Computed values

otherwise clean Si0.5Ge0.5(001)-2×1, strained to the lattice of Si (−2.0%), reaction Si2H5* → SiH2* + SiH3* (decomposition of an adsorbed fragment; the group's SiH3 moves to a surface Si atom that is two bonds from its site, and its Si atom bonds to a surface Ge atom that is two bonds from its site) at the two atoms of one dimer (Si-Si2H5 and Si-H), 2.36 nm² cell / r²SCAN+rVV10 (remark: one random arrangement of the alloy; the reference surface isn't in its lowest form) / Si-Si distance at the transition state (a bond that the reaction forms): 3.00 Å / Si-Ge distance at the transition state (a bond that the reaction forms): 2.76 Å / Si-Si distance at the transition state (a bond that the reaction breaks): 3.27 Å / lower bound on the transition state's imaginary frequency: 143 cm-1